{"compound": "lutetium bismuth sulfide (Lu₃BiS₆)", "space_group": "Ia3̄", "system": "point defect Fe(Lu)", "method": "r²SCAN, against HSE06's band edges", "acceptor transition level relative to the valence band maximum [eV]": 1.04, "energy separation between the deepest defect level and the nearest band edge [eV]": 1.04}
{"compound": "CuI (copper(I) iodide)", "space_group": "P3̄m1", "system": "point defect Te(I)", "method": "r²SCAN+rVV10, against HSE06's band edges", "acceptor transition level relative to the valence band maximum [eV]": 1.23, "energy separation between the deepest defect level and the nearest band edge [eV]": 1.23, "acceptor-related emission peak energy [eV]": 1.58, "classical barrier for nonradiative carrier capture [eV]": 4.52}